{"formula": "a Si dangling bond (backed by two Si and one Ge) near the interface of SiO2 on Si0.5Ge0.5(001) strained to Si", "case": "0.8 Å into the Si0.5Ge0.5 from interface 2, total charge 0, reaction: Si• + H2 → Si-H + H", "xc": "r2SCAN+rVV10", "remark": "one path at one site in one model; the same calculation in HSE06 missed its lab check", "reaction energy from separated reactants to separated products [eV]": 1.24}